DFT results

MoNiCu in I4mm / r²SCAN (remark: without LO-TO splitting) / top optical phonon 254 cm⁻¹
K₂TlTaSe₄ in I4̄2m, at the lattice parameters of Rb₂TlTaSe₄ / r²SCAN (remark: without LO-TO splitting) / top optical phonon 269 cm⁻¹
Ti₂AlRh in P4/mmm / N12 (remark: without LO-TO splitting) / top optical phonon 379 cm⁻¹
stannite Cu₂HgGeS₄ / GGA-PBEsol (remark: without LO-TO splitting) / top optical phonon 367 cm⁻¹
HgSnSTe in C2/m / r²SCAN (remark: without LO-TO splitting) / top optical phonon 165 cm⁻¹
Na₃Tl₂InO₆ in C2/m / MACE-MPA-0 (machine-learned potential) (remark: without LO-TO splitting) / top optical phonon 423 cm⁻¹
LaPdGe₂Si in I4mm, (100) in-plane biaxial strain of +2% / MACE-MPA-0 (machine-learned potential) (remark: without LO-TO splitting) / top optical phonon 291 cm⁻¹
NbSi₂C₃ in Imm2 / r²SCAN (remark: without LO-TO splitting) / top optical phonon 788 cm⁻¹